Calculated properties

According to GGA-PBEsol, tetragonal In2Al2PAs3 [P-4m2] has an average electron effective mass of 0.06 m_e.